Calculated properties

The reaction Al* + 3 F* + 2 Zn(C2H5)2(g) → Al vacancy + AlF(C2H5)2(g) + 2 ZnF(C2H5)(g) at a top Al atom (originally bonded to 5 F) on amorphous-phase AlF3 (surface area of 1.39 nm² per cell) was studied in r2SCAN+rVV10 (remark: this method missed its lab check on which materials etch; one site of one small amorphous model), where its overall reaction energy per atom removed equals 5.76 eV. Within PBEsol (partly with r2SCAN force constants) + T-matrix and Boltzmann transport, Sc substituting for Ga (Sc_Ga) in β-Ga2O3 (C2/m) (Ga(oct) site, charge state 0, [defect] = 1 × 10²⁰ cm⁻³, axes labelled so that b < c < a) (remark: the same calculation in r2SCAN missed its lab check) is found to have a lattice contribution to the thermal conductivity parallel to a at 300 K of 12.4 W m-1 K-1, a phonon thermal conductivity in the b direction at 300 K of 20.7 W m-1 K-1 and a lattice contribution to the thermal conductivity normal to both the a and b axes at 300 K of 16.3 W m-1 K-1. the aqueous equilibrium [Ga(H2O)6]³⁺ + SO3²⁻ ⇌ [Ga(SO3)(H2O)5]⁺ + H2O (ligand, in any protonation state: sulfite) was studied in PBE0-D3(BJ)/SMD//B3LYP-D4 with 12 explicit outer waters (remark: the same calculation in ωB97M-V/SMD missed its lab check; the method's mean absolute error on like measurements is 2.2 log units), where its base-10 logarithm of the binding constant K at 25 °C equals 10.6. An O atom (bonded to 1 In and 3 Zn at 1.91 to 2.15 Å) in amorphous In-Zn oxide (In:Zn = 1:3) (defect-free, quenched sample 2) was studied in HSE06 on r2SCAN geometries (remark: such values missed their lab check; a learned potential made the glass; the sign means little, as η is near 1), where its oxygen-17 quadrupolar coupling C_Q equals -1.63 MHz.